First-principles data

1. CoPdNi2 intermetallic [I-4m2], (100) slab, 7.1 Å slab: HSE06 (remark: doubtful: the cells may be in different spin or electronic states, so their differences needn't come from the stated change) net moment 1.1 μB per atom
2. NbNi intermetallic [P4/mmm], (101) slab, 13.2 Å slab: r²SCAN mean distance to the nearest neighbour 2.635 Å, distance between the film's outermost nuclei 10.93 Å, shortest distance between two atoms 2.610 Å
3. HfNi2Si2 [I4/mmm]: r²SCAN energy of formation -0.8 eV per atom
4. KNaMg2Bi2 [P4mm]: PBEsol elastic constant C44 8.63 GPa, Poisson's ratio (Hill average) 0.270, longitudinal speed of sound in a polycrystal 2.872 km/s, transverse speed of sound in a polycrystal 1.613 km/s, elastic Debye temperature 170.2 K